RPBE//rev-vdW-DF2 gives the reaction SiH3N(CH3)2* → SiH2N(CH3)2* + H* on Si-terminated NbSi2(10-12) precovered with 6.5 Br per nm² (1.53 nm² cell) (remark: the surface itself rearranges; the layer rearranges into a higher form than its reference, and a lower one may exist; getting through the layer probably has a higher barrier) a transition-state energy referenced to the vapor-phase reactant of 1.86 eV. rev-vdW-DF2 predicts that the reaction H2* → 2 H* on Si-terminated PtSi(011) (axes b < a < c) precovered with 12.7 Pt per nm² (1.58 nm² cell) (remark: this method missed its lab check on clean surfaces' barriers; the layer has a lower arrangement that the search missed; the surface itself rearranges; counts from the reactant's rearranged layer; the layer is metastable) has a transition-state energy referenced to the vapor-phase reactant of -0.15 eV. RPBE//rev-vdW-DF2 predicts that CH3OH* → CH3O* + H* on Mo(321) precovered with 6.3 Br/nm² (1.11 nm² of surface per periodic cell) (remark: any barrier to entering the layer is left out) has a transition-state energy referenced to the vapor-phase reactant of 0.54 eV. rev-vdW-DF2 predicts that HCOOH* → COOH* + H*, Ir(111), 2.5 Me-amd nm⁻² precoverage (1.61 nm² cell, Me-amd: N,N'-dimethylacetamidinate) (remark: this method missed its lab check on clean surfaces' barriers; any barrier to entering the layer is left out) has a transition-state energy referenced to the vapor-phase reactant of -0.16 eV. RPBE//rev-vdW-DF2 predicts that the reaction Ru(PhEt)(chd)* → Ru(PhEt)* + chd* on Ru(10-11) (PhEt: ethylbenzene, chd: 1,3-cyclohexadiene) (remark: only an estimate, as no saddle converged) has a transition-state energy referenced to the vapor-phase reactant of 3.17 eV. rev-vdW-DF2 predicts that the splitting of surface-bound WO2Cl2 into adsorbed WOCl2 and one oxygen adatom on the silicon-terminated (112) face of tetragonal WSi2 precovered with 5.6 iodine atoms per square nanometer (1.24 nm² of surface per periodic cell) (remark: this method missed its lab check on clean surfaces' barriers; the surface itself rearranges; counts from the reactant's rearranged layer; the top may be too high, as its layer is in a higher form than the reactant's; may include a further rebuilding of the surface) has a transition-state energy referenced to the vapor-phase reactant of -0.52 eV and a change in transition-state energy from the clean surface, with both energies relative to the gas of 1.33 eV. optB88-vdW//rev-vdW-DF2 gives the reaction Co(EtCp)2* → Co(cyclo[C(CHCH3)CHCHCHCH])(EtCp)* + H* on Si-terminated CoSi2(111) precovered with 4.0 CH3 per nm² (1.49 nm² of surface per periodic cell) (remark: the same calculation in rev-vdW-DF2 missed its lab check on clean surfaces' barriers; any barrier to entering the layer is left out) a transition-state energy referenced to the vapor-phase reactant of -0.34 eV. RPBE//rev-vdW-DF2 predicts that the reaction Ni(acac)2* → Ni(acac)* + acac* on Ni/Si-terminated NiSi(111) precovered with 5.2 Cl per nm² (1.54 nm² cell, acac: acetylacetonate) (remark: the layer rearranges into a higher form than its reference, and a lower one may exist; the search may have missed a lower arrangement of the layer; a lower path may have been missed; any barrier to entering the layer is left out; the saddle is mainly another motion than the bond's breaking; DFT didn't follow the whole path) has a transition-state energy referenced to the vapor-phase reactant of 2.03 eV. RPBE//rev-vdW-DF2 gives the reaction RhH(PF3)4* → RhH(PF3)3* + PF3* on Rh(111) precovered with 1.9 PF3 per nm² (1.57 nm² cell) (remark: the top lies below the separated reactants or products) a transition-state energy referenced to the vapor-phase reactant of 1.05 eV. optB88-vdW//rev-vdW-DF2 predicts that H transfer to the surface (SiH4* → SiH3* + H*) on the Si-terminated Mo3Si(110) slab with a preadsorbed F layer of 17.7 atoms nm⁻² (1.35 nm² of surface per periodic cell) (remark: the same calculation in rev-vdW-DF2 missed its lab check on clean surfaces' barriers; the barrier may be too high, as the path starts above the reactants' lowest state; the surface itself rearranges; the layer rearranges into a higher form than its reference, and a lower one may exist) has a transition-state energy referenced to the vapor-phase reactant of 2.00 eV. rev-vdW-DF2 predicts that the reaction Ni(CH2CHCH2)(Cp)* → Ni(CH2CCH2)(Cp)* + H* on Ni-terminated δ-Ni2Si(100) (axes b < a < c) precovered with 4.8 I per nm² (1.05 nm² of surface per periodic cell) (remark: this method missed its lab check on clean surfaces' barriers; the barrier may be too high, as the path starts above the reactants' lowest state; the layer rearranges into a higher form than its reference, and a lower one may exist; a lower path may have been missed; any barrier to entering the layer is left out) has a transition-state energy referenced to the vapor-phase reactant of 0.29 eV. optB88-vdW//rev-vdW-DF2 predicts that the loss of one H atom from adsorbed SiH2I2 to the Si/Ti-terminated Ti5Si3(0001) surface, leaving SiHI2* and H* (remark: the same calculation in rev-vdW-DF2 missed its lab check; the program warned about an electronic state; the barrier may be too low, as DFT didn't follow the whole path; it probably has a faster way to split) has a transition-state energy referenced to the vapor-phase reactant of -2.67 eV. rev-vdW-DF2 gives the surface reaction AlI3* → AlI2* + I* on IrAl (110), Al/Ir-terminated, carrying 4.9 I per nm² beforehand (1.02 nm² of surface per periodic cell) (remark: this method missed its lab check on clean surfaces' barriers; any barrier to entering the layer is left out) a transition-state energy referenced to the vapor-phase reactant of -0.48 eV. RPBE//rev-vdW-DF2 predicts that the reaction Al(CH3CH(CH2)CH3)3* → Al(CH3CH(CH2)CH3)2* + CH3CH(CH2)CH3* on Al/Sc-terminated Al3Sc(111) precovered with 5.4 I per nm² (2.03 nm² cell) (remark: the saddle has no imaginary mode on a rigid slab; any barrier to entering the layer is left out) has a transition-state energy referenced to the vapor-phase reactant of 2.31 eV. RPBE//rev-vdW-DF2 predicts that the reaction AlH(CH3)2* → Al(CH3)2* + H* on Al-terminated θ-CuAl2(001) precovered with 2.2 hfac per nm² (1.83 nm² cell, hfac: hexafluoroacetylacetonate) (remark: the layer has a lower arrangement that the search missed; counts from the reactant's rearranged layer; the search may have missed a lower arrangement of the layer) has a transition-state energy referenced to the vapor-phase reactant of 0.27 eV. RPBE//rev-vdW-DF2 predicts that the reaction SiH3N(CH3)2* → SiH2N(CH3)2* + H* on Si-terminated IrSi(011) (axes b < a < c) precovered with 2.5 CH2CHCH2 per nm² (1.57 nm² of surface per periodic cell) (remark: the layer rearranges into a higher form than its reference, and a lower one may exist; any barrier to entering the layer is left out) has a transition-state energy referenced to the vapor-phase reactant of 1.53 eV.